Computed values

Calculations on Al2AsSb [Pmm2] with DFT (r2SCAN) yield a directional harmonic mean hole mass ⟨1/mh*⟩⁻¹ of 0.295 mₑ. Calculations on Rb₄PdPtH₄ [Cmmm] with PET-MAD-S 1.6 (machine-learned potential) yield a G_Hill of 10.48 GPa, a VRH-averaged elastic modulus E of 26.34 GPa, a νH of 0.257, a vL (polycrystal) of 2.617 km s⁻¹, a polycrystalline shear wave velocity of 1.497 km s⁻¹ and an elastic-constant Debye temperature TD of 174.2 K. When Ni3C (hexagonal, R-3c) is measured, the formation enthalpy is 36 kJ/mol (298 K). With rMS-RPBEl, we obtain for rhombohedral nickel carbide an E_f of 0.12 eV/atom. With MACE-MPA-0+D3(BJ) (machine-learned potential), we obtain for Be2TeS [P2/m] an E_f of -0.58 eV/atom. Calculations on Sc₂Ni₃Rh₃B₄ [Cmmm] with PET-OMat-S (machine-learned potential) yield a volume of 11.7 Å^3/atom. With DFT (PBEsol), we obtain for Ti₃HfIn₂ [P4/mmm] a lowest optical phonon frequency at Γ (imaginary shown as negative) of 68.44 cm⁻¹, a 300 K lattice-scattering resistivity in the basal plane of 24.78 micro-ohm cm, an electron-phonon coupling constant λ of 0.352 and an electron MFP at room temperature of 4.573 nm. Calculations on MgZn2Se3 [P3m1] with BEEF-vdW (remark: without LO-TO splitting) yield a top zone-centre optical mode of 301 cm⁻¹. With r2SCAN+rVV10, we obtain for Sn₃PbTe₄ [Pm3̄m] an excess enthalpy over a mechanical mixture of Fm3̄m PbTe and Fm3̄m SnTe of 5.654 meV atom⁻¹. Calculations on FeAlO₄ [P2₁/c] (on the lattice of RuAlO4) with DFT (PBEsol) yield a calculated band gap of 0.00 eV. With SevenNet-l3i5 (machine-learned potential), we obtain for SnGeSeTe [Pm] an E_f of -0.26 eV/atom. Calculations on Ag2SrO2 [C2/c] with AM05 yield a directional harmonic mean hole mass ⟨1/mh*⟩⁻¹ of 0.557 mₑ. With OFR2, we obtain for double perovskite Ba₂InSbO₆ a volume of 14.2 Å^3/atom.